Formula, Symmetry, Functional, Phonon cutoff energy [meV]
Ni4ScSi, Cmmm, DFT-r2SCAN, 57
hexagonal molybdenum phosphide, -, DFT-r2SCAN, 55
Ga3Pd7, C2/m, DFT-r2SCAN, 29
YbIrIn5, P4/mmm, DFT-r2SCAN, 22
S2Sc3Se2, C2/m, DFT-r2SCAN, 40
MnPtTi2, P4/mmm, DFT-r2SCAN, 44
Al2Pd5Y, I4/mmm, DFT-r2SCAN, 45
C15 CaPd2, Fd-3m, DFT-r2SCAN, 31